tetragonal barium gold gallium silicide (BaAuGa₂Si) (I4mm) was studied in r²SCAN, where its phonon-limited basal-plane resistivity at 300 K equals 24.44 uOhm cm, its e-ph resistivity at 300 K (I ∥ c) equals 53.62 uOhm cm, its e-ph coupling constant equals 0.580 and its conduction-electron mean free path at 300 K equals 6.558 nm.